First-principles data

## RbBaVSe4 (space group Pnma, #62), (0 0 1) face, slab: large
the study of adsorption in HSE06 (starting from r²SCAN's structures) results
H adsorption energy (HSE06): 0.13 eV